DFT results

We ran DFT (r2SCAN) on an O atom (bonded to 3 Ga and 1 Zn; to 3 Ga without the defect; 3.06 Å from the defect) at an O vacancy holding two H (charge +2; as one H on metal and a hydroxyl; the missing O was bonded to 3 Zn; nearest metals Zn at 1.8 Å, Zn at 2.2 Å, Zn at 2.5 Å, Zn at 3.2 Å and In at 3.7 Å) in a-InGaZnO₄ (cooling rate 270 K/ps) (remark: such values missed their lab check; a learned potential made the glass) and found that its quadrupole coupling C_Q of ¹⁷O is 2.93 MHz and its field-gradient asymmetry η is 0.66.